First-principles data

* MgSrO2 (#129): DFT-PBEsol (remark: doubtful) hole mass (harmonic mean over directions) 1.425 m_e